DFT results

formula, space group, experiment, method, remark, E_form [eV atom⁻¹]
FeRhNi2, P4/mmm, -, RPA@PBEsol, doubtful: it includes the strain energy of another functional's geometry, -0.10
Co5Ni7, C2/m, -, TM, doubtful: it includes the strain energy of another functional's geometry, -0.01
Mo2C, I4/mcm, "Mo2C (phase not stated): formation enthalpy = -10.9 kcal/mol, or -0.158 eV/atom (298 K)", HSE, -, 0.20
ordered WSe0.25Te1.75, Pm, -, vdW-DF-cx, doubtful: it includes the strain energy of another functional's geometry, -0.04